Calculated properties

Q: What does ωB97M-V//ωB97X-D3(BJ) give for the gas-phase ion-pair formation e⁻ + PH2(NEtMe) → PH2⁻ + NEtMe⁺ (rearranged) + e⁻ (remark: not checked against measurements)?
A: The thermodynamic threshold energy at 0 K is 6.76 eV.